Compound, Space group, System, Theory, Remark, Result
Sc2NbB6, P6/mmm, -, r²SCAN-L, -, density of states within about 0.4 eV of the Fermi energy 0.181 states/eV per atom
IrP2, P2_1/c, -, GW (G₀W₀@r²SCAN), -, strong-absorption onset (α = 10 μm⁻¹) 2.446 eV; power reflection coefficient at 589 nm 38.78 %; RI at 589 nm 4.301; optical extinction coefficient at a wavelength of 589 nm 0.044; RI at 193 nm 2.378; optical extinction coefficient at a wavelength of 193 nm 2.708
Sn2NiAuPd, P3m1, -, rMS-RPBEl, -, density of states within about 0.4 eV of the Fermi energy 0.371 states/eV per atom
zinc-blende ZnS, F-43m, "Rh incorporated on the Zn sublattice, 12.5% Rh", DFT (LDA), doubtful, total spin magnetic moment of the cell 0.444 μ_B; max. atomic spin moment ms 0.237 μ_B
ordered FrBr0.4I0.6(110) surface, C2/m, 20.3 Å film, DFT-PBEsol, -, surface energy 0.18 J/m^2
HfZr2S2Te2Se2, Cm, -, HSE06+D3(BJ), doubtful: it includes the strain energy of another functional's geometry, formation enthalpy -1.45 eV atom⁻¹
tetragonal TiSrO3, -, "Au incorporated on the Ti sublattice, 1 in 8", DFT-r2SCAN, -, substitution energy E_sub 11.53 eV
CoAgAl2, I-4m2, "(100) surface, 9.1 Å film", r²SCAN+rVV10, -, work function 4.58 eV